Simulation summary

Q: What does r2SCAN give for Al<sub>2</sub>HfO<sub>5</sub> (Cmcm) (face: (0 1 0))?
A: The proportion of the equilibrium crystal habit covered by {010} faces is 1 %.

Task: estimate the r2SCAN+rVV10 result for Al<sub>2</sub>Bi<sub>6</sub>Ca<sub>5</sub> (Pbam) (face: (0 1 0)).
Answer: proportion of the equilibrium crystal habit covered by {010} faces 0.0 %